At the HSE06-D3(BJ)//r²SCAN+rVV10 with a ωB97M-V cluster correction level, the reaction SiH3Cl(g) → SiH3* + Cl* (dissociative adsorption) at two bonded surface atoms (bare Ge and bare Ge) on hydrogen-passivated germanium (110) surface outside the reaction site (1.36 nm² cell) (remark: not checked against measurements) shows an adsorption energy before reaction (negative if bound) of -0.48 eV and a reaction energy (from the separated reactants to the product) of -1.70 eV. According to r²SCAN-D4//ωB97X-D3(BJ), gaseous AlHBr (name: bromohydridoaluminium) has an adiabatic ionization energy of 7.46 eV. According to LAK ΔSCF on r²SCAN geometries, an In atom (with a share of the trapped electrons; neighbours O at 2.16, 2.18, 2.26, 2.33 and 2.62 Å; nearest metal In at 2.76 Å; 2.53 Å from the defect) at interstitial H (charge -1; as a hydroxyl; nearest metals In at 2.5 Å, In at 2.6 Å, In at 2.6 Å, In at 2.7 Å and In at 3.0 Å) in amorphous indium zinc oxide with an atomic In:Zn ratio of 5:1 (remark: not checked against measurements; a learned potential made the glass; it may ionize in a larger cell; metals trap two of the electrons, and in HSE06 such forms are almost never as stable as charge +1; includes a lasting rearrangement of the glass; without the cell's charged background, about 0.2 eV higher per unit of positive charge) has a core-level In 3d binding-energy shift (relative to its element's mean in the defect-free film) of -0.40 eV. At the ωB97M-V/SMD//B3LYP-D4 level, the aqueous reaction of H3PO4 with Ge(OH)3-NH2 (a model cluster for the oxidised surface of germanium nitride) that breaks the Ge–N bond (3 further explicit waters, etchant at 1 mol/L, associative path) (remark: this method missed its lab check) shows a Gibbs energy barrier at 25 °C (largest rise from the reactants or any minimum reached first) of 41.9 kJ/mol and a log10 of the Eyring rate per bond in s⁻¹ (25 °C, 1 mol/L of etchant) of 5.5. According to collision-limit rate theory on ωB97M-V//ωB97X-D3(BJ), the gas-phase ligand exchange CoCp2 + AlH3 → CoHCp + AlH2Cp (remark: not checked against measurements; no saddle was found, and the real rate may be far lower; needs a change of spin, so may be far slower) has a log10 of an upper bound on the rate constant in cm³ molecule⁻¹ s⁻¹ (100 °C, quartet path, high-pressure limit) of -16.3, a log10 of an upper bound on the rate constant in cm³ molecule⁻¹ s⁻¹ (200 °C, quartet path, high-pressure limit) of -14.1, a log10 of an upper bound on the rate constant in cm³ molecule⁻¹ s⁻¹ (300 °C, quartet path, high-pressure limit) of -12.6 and a log10 of an upper bound on the rate constant in cm³ molecule⁻¹ s⁻¹ (400 °C, quartet path, high-pressure limit) of -11.6. According to harmonic transition-state theory on optB88-vdW//rev-vdW-DF2, loss of one Cl atom from adsorbed Al(CH3)ClF to the surface, forming Al(CH3)F* and Cl*, on Al-terminated Al3Ti(110) (remark: the same calculation in rev-vdW-DF2 missed its lab check on barriers) has a log10 of the forward rate constant in s⁻¹ (200 °C) of 10.2, a log10 of the forward rate constant in s⁻¹ (300 °C) of 10.7, a log10 of the forward rate constant in s⁻¹ (400 °C) of 11.0, a log10 of the backward rate constant in s⁻¹ (300 °C, per site at unit coverages) of 12.5 and a log10 of the reaction probability per collision from the gas (300 °C) of 0.0. According to CCSD(T)//PBE0-D3(BJ), the gas-phase reaction BH2(SiMe3) → BH + SiHMe3 (remark: not checked against measurements) has a reaction enthalpy at 298 K of 297.5 kJ/mol. According to RPBE, S substituting for Mo at the metastable form of the coincidence interface of tetragonal MoSi2(110) with O-terminated α-quartz SiO2(0001) (one solute atom per 1.59 nm², matched at 9:7 surface cells, rotated by 19°, SiO2 strained by 4.4% and 4%) (remark: not checked against measurements; an idealized interface, with no sites tried inside the SiO2; the partner has distorted; the clean interface may be only metastable; the solute relaxes over 1 Å off that site) has a segregation energy from a substitutional site in bulk MoSi2 (negative if bound) (most stable site) of -6.12 eV. At the r²SCAN+rVV10 level, a surface Hf atom (bonded to 3 O and 4 F, and to F of the adsorbate; 2.2 Å below the adsorbate-free surface's top heavy atom) beside reacted F2 (split into 2 × F (on Hf)) on F-terminated m-HfO2(-111) (18.3 F nm⁻²) (coverage 0.76 per nm²) (remark: the surface is metastable, as it has a lower form; other products may be lower) shows a shortest bond length Hf-O of 2.01 Å, a longest bond length Hf-O of 2.13 Å, a shortest bond length Hf-F of 2.11 Å, a longest bond length Hf-F of 2.38 Å and a bond length Hf-F (to the adsorbate) of 2.11 Å. At the r²SCAN ΔSCF on r²SCAN+rVV10 geometries level, a C atom (in CO; bonded to O, and to 2 Si of the surface) of reacted CO (inserted into a surface Si-Si bond) on H–Si(100)(2×1) with one Si–H bond per dimer atom (coverage 0.85 per nm²) (remark: other products may be lower; less sure, as electrons probably drifted into a level that the hole pulls down) shows a core-level C 1s binding energy (from the vacuum level of the adsorbate-free surface, calibrated to one measured line) of 290.20 eV. According to LAK on r²SCAN geometries, an O atom (bonded to 1 Ga and 2 Zn; 3.82 Å from the defect) at interstitial H (charge +1; as a hydroxyl; nearest metals Zn at 2.2 Å, Ga at 2.5 Å, Ga at 2.8 Å, Zn at 2.8 Å and In at 3.0 Å) in amorphous oxide with a metal composition of In:Ga:Zn = 3:1:2 (remark: such values missed their lab check; a learned potential made the glass) has a quadrupole coupling C_Q of ¹⁷O of 1.97 MHz. At the LAK on r²SCAN geometries level, an O atom (bonded to 1 In, 2 Ga and 1 Zn; 3.15 Å from the defect) at an O vacancy (charge 0; the missing O was bonded to 1 In, 1 Ga and 2 Zn; nearest metals Zn at 1.5 Å, Ga at 2.0 Å, Zn at 2.3 Å, In at 2.9 Å and Ga at 3.3 Å) in InGaZnO4 with an amorphous structure (remark: such values missed their lab check; a learned potential made the glass) shows a quadrupole coupling C_Q of ¹⁷O of 1.16 MHz. At the transition-state theory on optB88-vdW//r²SCAN+rVV10 level, tetrakis(ethylmethylamido)hafnium adsorbed on Ru(0001)-(2×2)-O (0.25 ML, hcp sites) (1.01 nm² cell, gas at 10 Pa) (remark: not checked against measurements; crowded by its periodic images) shows a log10 of the equilibrium fractional coverage by the intact molecule, ignoring reactions (250 °C) of 0.0. According to HSE, the Si_Zr defect in baddeleyite (zirconium oxide) (in its lowest form at each charge) (remark: the supercell may bias an open shell's anisotropy; not checked against measurements) has a slope of the formation energy with tensile biaxial strain in the (001) plane (charge +1, Fermi level at the valence band top) of 186 meV/% and a slope of the formation energy with tensile strain under uniaxial stress along [100] (charge +1, Fermi level at the valence band top) of -35 meV/%. According to LAK on r²SCAN geometries, a Ga atom (bonded to 4 O; 3.45 Å from the defect) at interstitial H (charge -1; as H on metal; nearest metals In at 1.8 Å, In at 2.0 Å, Ga at 3.3 Å, Ga at 3.4 Å and Ga at 3.5 Å) in amorphous indium gallium oxide with an atomic In:Ga ratio of 3:1 (remark: such values missed their lab check; a learned potential made the glass; usually not the lowest form at this charge; includes a lasting rearrangement of the glass) has a quadrupole coupling C_Q of ⁷¹Ga of -18.8 MHz. At the r²SCAN molecular dynamics level, the Si PKA in carborundum [P63mc, #186] (4H polytype, on one of the polytype's inequivalent sites, bonded to 4 C, 192-atom cell at 0 K, kicked about 3° off the line of one of its bonds, away from that neighbour, 69° from pointing at a bonded neighbour, 69° from the c axis, on a line that passes 1.6 Å from the C atom 3.2 Å ahead, one trajectory after a recoil of 24.8 eV) shows a distance of the struck atom from its site (at 3.45 fs) of 0.44 Å, a distance of the struck atom from its site (at 5.18 fs) of 0.66 Å, a distance of the struck atom from its site (at 7.87 fs) of 0.98 Å, a distance of the struck atom from its site (at 11.68 fs) of 1.39 Å, a distance of the struck atom from its site (at 17.05 fs) of 1.87 Å and a distance of the struck atom from its site (at 25.52 fs) of 2.40 Å. At the ωB97M-V without VV10//ωB97X-D3(BJ) level, gaseous Cu(acac)(PH3) (name: (acetylacetonato)(phosphine)copper) (remark: not checked against measurements) shows a mean static electronic polarizability of 18.4 Å³. At the HSE level, the (V_Si + H_i) complex in α-quartz silicon dioxide [P3221, #154] (charge +1, spin 1, about C1 symmetry, nucleus: Si with 4 O at 1.58 to 1.69 Å, 3.9 Å from the atom with the most spin) shows a net spin on the atom (in its Voronoi cell) of 0.000 electrons. At the HSE06 ΔSCF on r²SCAN geometries level, an In atom (with a share of the trapped electrons; neighbours O at 2.16, 2.17 and 2.38 Å; nearest metal Zn at 2.71 Å; 5.19 Å from the defect) at interstitial H (charge -1; as a hydroxyl; nearest metals In at 2.5 Å, In at 2.7 Å, Zn at 2.8 Å, Zn at 2.8 Å and In at 2.9 Å) in amorphous oxide with a metal composition of In:Ga:Zn = 2:1:1 (remark: not checked against measurements; a learned potential made the glass; the structure isn't a minimum in HSE06; metals trap two of the electrons, and in HSE06 such forms are almost never as stable as charge +1; includes a lasting rearrangement of the glass; without the cell's charged background, about 0.2 eV higher per unit of positive charge) shows a core-level In 3d binding-energy shift (relative to its element's mean in the defect-free film) of -0.37 eV. At the ωB97M-V//ωB97X-D3(BJ) level, gaseous TiF(NH2) (name: amidofluorotitanium) (remark: not checked against measurements) shows a vertical ionization energy of 7.16 eV, an adiabatic ionization energy of 6.99 eV, a vertical electron affinity of 0.63 eV, an adiabatic electron affinity of 0.70 eV and an anion vertical detachment energy of 0.72 eV. According to rev-vdW-DF2, the surface reaction SiHCl3_ad → SiCl3_ad + H_ad on Si-terminated MoSi2(112) (tetragonal phase) in the presence of 12.1 coadsorbed O per nm² (1.24 nm² cell) (remark: this method missed its lab check on clean surfaces' barriers; the surface itself rearranges; the layer has a lower arrangement that the search missed; may include a further rebuilding of the surface; only an estimate, as no saddle converged) has an activation barrier from the adsorbed reactant of 0.93 eV. At the scalar-relativistic LDA level, an isolated pair of neutral Li and K atoms (lowest electronic state found, relative to the separate atoms) (remark: not checked against measurements) shows an interaction energy (0.05 Å apart) of 11629.7 eV, an interaction energy (0.07 Å apart) of 7417.3 eV, an interaction energy (0.1 Å apart) of 4417.3 eV, an interaction energy (0.125 Å apart) of 3121.6 eV, an interaction energy (0.15 Å apart) of 2323.5 eV and an interaction energy (0.2 Å apart) of 1428.2 eV. At the ωB97X-D3(BJ) level, the transition state of the gas-phase oxidative addition Co(CH2CHCH2)(CO)2 + Si2H6 → Co(CH2CHCH2)(SiH3)2(CO)2 (singlet path) shows a magnitude of the imaginary frequency of 184 cm-1 and a total Hirshfeld charge on the first reactant's atoms of 0.04 e. At the HSE06-D3(BJ)//r²SCAN+rVV10 level, the ligand transfer F* + SiCl3(CH3) → Cl* + SiFCl2(CH3), which hands Cl to a top Zn atom (originally bonded to 4 F and 1 O) on fluorinated wurtzite ZnO(10-10) with 11.9 F/nm² (1.34 nm² cell) (remark: not checked against measurements; the surface is metastable, as it has a lower form) shows an adsorption energy before reaction (negative if bound) of -0.61 eV, a reaction energy (from the separated reactants to the separated products) of -1.06 eV, a reaction energy (from the separated reactants to the adsorbed products, before desorption) of -0.99 eV and a desorption energy of the gaseous product of -0.07 eV. According to PBE0-D3(BJ)//ωB97X-D3(BJ), the gas-phase oxidative addition RhCp(CO) + SiH2Cl2 → Rh(SiH2Cl)CpCl(CO) (remark: the same calculation in ωB97M-V missed its lab check on transition metals' reaction enthalpies) has a reaction enthalpy at 298 K of -152.9 kJ/mol. At the r²SCAN+rVV10 level, the reaction B(C2H5)3(g) → B(C2H5)2* + C2H5* (dissociative adsorption; B(C2H5)2 goes to the N atom and C2H5 to the Ga atom) at two bonded surface atoms (bare Ga and bare N) on clean GaN(10-10) (1.32 nm² cell) shows a zero-point correction to the adsorption energy before reaction of -0.03 eV and a zero-point correction to the reaction energy (from the separated reactants to the product) of 0.01 eV. According to LC-ωPBE-D3(BJ)/SMD//B3LYP-D4, the hydrolytic cleavage of the Si–H bond in Si(SiH3)2F-H (a cluster representing silicon) in liquid water (3 further explicit waters, in pure water, associative path) (remark: this method missed its lab check) has a Gibbs energy barrier at 25 °C (largest rise from the reactants or any minimum reached first) of 73.9 kJ/mol and a log10 of the Eyring rate per bond in s⁻¹ (25 °C, in pure water) of -0.2. According to LDA, non-polar orthorhombic (Pbcn) HfO2 with Ti on 3.12% of the cation sites (stress-free, one quasi-random Hf31TiO64 cell) (remark: not checked against measurements) has a shortest edge of the pseudocubic cell of 4.872 Å, a middle edge of the pseudocubic cell of 5.137 Å and a longest edge of the pseudocubic cell of 5.639 Å. At the ωB97M-V/SMD//B3LYP-D4 level, the aqueous cleavage of the Si-O bond of Si(OH)3-OSi(OH)3 (a cluster model of SiO2) by F⁻ (2 further explicit waters, etchant at 1 mol/L, associative path) (remark: this method missed its lab check; the change with temperature is unreliable) shows a Gibbs energy barrier at 80 °C (largest rise from the reactants or any minimum reached first) of 55.8 kJ/mol and a log10 of the Eyring rate per bond in s⁻¹ (80 °C, 1 mol/L of etchant) of 4.6. According to r²SCAN, Ga migration by the vacancy mechanism in Al3Sc [Pm-3m] (on Al's site, paired with a vacancy of Al) (remark: this method missed its lab check) has an activation energy of diffusion at a fixed vacancy concentration of 1.03 eV. At the r²SCAN+rVV10 level, the polar Pca2₁ phase of HfO2 with 6.25 cat.% Ba and 6.25 cat.% Mo (stress-free, one quasi-random Hf28Ba2Mo2O64 cell) (remark: not checked against measurements) shows a mean optical permittivity of 4.97. According to r²SCAN + Kubo-Greenwood on PBEsol geometries, random substitution of nitrogen by hydrogen in hafnium mononitride [Fm-3m, #225] (12.0 per 100 lattice sites, or 24% of the N sites, atoms at rest, averaged over directions) (remark: not checked against measurements) has a residual resistivity of 156 μΩ cm and a residual resistivity per defect concentration of 13 μΩ cm per % of sites.